Simulation summary

1. SrMg2Pd [Cmcm]: r²SCAN bulk modulus K 38 GPa
2. Ca5Al [Cmmm]: r²SCAN ε′(633 nm) -9.1, imaginary permittivity ε″ at 633 nm 11
3. Na2BiAcF8 [Pmmm]: r²SCAN 5f orbital population per Ac atom (occupied states) 0.4, occupied Ac 5f band centre relative to the VBM -2.54 eV, 2p orbital population per F atom (occupied states) 5.6, occupied F 2p band centre relative to the VBM -2.40 eV
4. RbBiCu2F8 [I422]: r²SCAN m* of holes parallel to the (001) plane 4.9 mₑ
5. Mg4Cu2Zn3 [C2/m]: r²SCAN interband imaginary permittivity ε″ at 3 eV 9.3, interband imaginary permittivity ε″ at 5 eV 2.4
6. Sc2Zn3Al [P63/mmc]: r²SCAN energy width ΔE of the hyperbolic window 0.00 eV, absorptive part ε2 of the interband dielectric function averaged from 800 to 2500 nm 43
7. Zr4FeGa [P4/mcc]: r²SCAN 4d orbital population per Zr atom (occupied states) 3.1, occupied Zr 4d band center relative to the Fermi level -1.31 eV, 3d orbital population per Fe atom (occupied states) 6.7, occupied Fe 3d band center relative to the Fermi level -2.42 eV, 4s orbital population per Ga atom (occupied states) 1.1, occupied Ga 4s band center relative to the Fermi level -6.44 eV
8. strontium-intercalated graphite (SrC6): r²SCAN elastic stiffness constant C11 692 GPa, elastic stiffness constant C12 77.4 GPa, elastic stiffness constant C13 40.4 GPa, elastic stiffness constant C33 102 GPa, elastic stiffness constant C44 18.1 GPa
9. NaPdNp2Se4 [Cmcm]: r²SCAN average Bader charge of Na 0.89 e, average Bader charge of Pd -0.17 e, average Bader charge of Np 1.78 e, average Bader charge of Se -1.07 e
10. NdPdAs [P63/mmc]: HSE06 (remark: 4f levels left out) theoretical E_gap 0.00 eV
11. Y4BiPSe2 [P2/m]: r2SCAN+rVV10 spectral reflectance R(λ) at 450 nm 30 %, spectral reflectance R(λ) at 550 nm 26 %, spectral reflectance R(λ) at 633 nm 25 %, spectral reflectance R(λ) at 650 nm 25 %
12. barium cuprate (BaCuO2) [P3121]: r²SCAN logarithmic volume derivative of the magnetic moment 0.12, bulk modulus (K) 87.9 GPa [experimental value: BaCuO2 (Im-3m): bulk modulus 114 GPa]
13. EuYCl4 [C2/c]: r2SCAN+rVV10 minimum Y–Cl interatomic distance 2.81 Å, minimum Eu–Cl interatomic distance 2.92 Å
14. C12H16N6NiO2S2 [P-1]: r2SCAN+rVV10 theoretical Eg (direct) 2.26 eV
15. Ra2PuO2(PO4)2 [C2/m]: r2SCAN+U Pu spin moment magnitude (with SOC) 1.56 μB, total spin mag. moment incl. SO coupling 1.92 μB per formula unit
16. Ni5Zn2Sb [I4/mmm]: r²SCAN (remark: metallic, and in good metals electrons carry most of the heat) B/G ratio 2.53, longitudinal speed of sound 5.38 km s⁻¹, S-wave velocity VS 2.74 km s⁻¹, average acoustic velocity 3.07 km s⁻¹, θ_Debye 398 K, κ_min 1.1 W/(m·K)